Computed values

optB88-vdW//rev-vdW-DF2 predicts that C₆H₆ adlayer on the Ru(101̄1) surface (supercell area of 1.59 nm²) (remark: not checked against measurements; a forced packing, past saturation) has a mean adsorption energy per adsorbate (negative if bound) (3.2 per nm²) of -1.41 eV.